DFT results

compound, symmetry, system, functional, result
Cu2Zn3O5, I-4m2, temperature: 300, Boltzmann equation in the hybrid HSE06, HSE06 average phonon linewidth-to-frequency ratio at 300 K 1.0 %; relative weight of the Wigner coherence term in κ_lat at 300 K (BTE with the HSE06 hybrid functional) 1.11 %
LiMg4V3O12 (lithium magnesium vanadium oxide), "I-42d, no. 122", temperature: 300, Boltzmann equation in the hybrid HSE06, HSE06 average phonon linewidth-to-frequency ratio at 300 K 25.4 %
Cu3FeO12TbTi3, "R-3, no. 148", temperature: 300, Boltzmann equation in the hybrid HSE06, HSE06 average phonon linewidth-to-frequency ratio at 300 K 3.4 %; relative weight of the Wigner coherence term in κ_lat at 300 K (BTE with the HSE06 hybrid functional) 26.76 %
LuCu2O4 (lutetium copper oxide), "C2/c, no. 15", temperature: 300, Boltzmann equation in the hybrid HSE06, HSE06 average phonon linewidth-to-frequency ratio at 300 K 1.1 %; relative weight of the Wigner coherence term in κ_lat at 300 K (BTE with the HSE06 hybrid functional) 2.20 %